r2SCAN+U and HSE06 predicts that FeV(P2O7)2 (P1) has a largest longitudinal e of 0.24 C/m², a largest longitudinal d of 3.2 pC/N, a largest shear d of 8.9 pC/N, a size of hydrostatic d of 2.1 pC/N, a largest longitudinal g of 24.8 mV m/N and a largest thickness coupling k2 of 0.2 %.
r2SCAN+rVV10 and r2SCAN gives Rb6HgS4 (P63mc) a largest longitudinal e of 0.39 C/m², a largest longitudinal d of 29.3 pC/N, a largest shear d of 31.7 pC/N, a size of hydrostatic d of 7.5 pC/N, a largest longitudinal g of 352 mV m/N and a largest thickness coupling k2 of 7.8 %.
r²SCAN gives CuPt-ordered Ga0.5Al0.5As a largest longitudinal e of 0.18 C/m², a largest longitudinal d of 1.5 pC/N, a largest shear d of 2.7 pC/N, a size of hydrostatic d of 0.0 pC/N, a largest longitudinal g of 14.6 mV m/N and a largest thickness coupling k2 of 0.2 %.
r²SCAN predicts that Ba3MgTaNbO9 (P3m1) has a largest longitudinal e of 0.49 C/m², a largest longitudinal d of 3.0 pC/N, a largest shear d of 5.5 pC/N, a size of hydrostatic d of 1.3 pC/N, a largest longitudinal g of 10.1 mV m/N and a largest thickness coupling k2 of 0.3 %.